reaction Ti(Cp)* → Ti* + (Cp)* on Si/Ti-terminated C54-TiSi2(131) (axes a < b < c) by RPBE//rev-vdW-DF2 (remark: this method puts whole depositions too far uphill) -> reaction energy with each species adsorbed separately 0.89 eV
the reaction WO(OH)* → WO* + OH* on W(110) by rev-vdW-DF2 (remark: this method puts whole depositions too far uphill) -> reaction energy with each species adsorbed separately 0.76 eV